First-principles data

At the r2SCAN meta-GGA level, the point defect N_{i} in G-lanthanum disilicate (remark: with one O atom pushed out of its site, with the framework broken) shows a binding energy of one added N atom of -3.89 eV.
At the r2SCAN meta-GGA level, the point defect N_{i} in orthorhombic SrMg5Ge2 (space group Immm) shows a binding energy of one added N atom of 1.60 eV, a volume that one added N atom takes up of -1.7 Å³ and a change of the cell's net moment with one N atom added of 0.00 μB.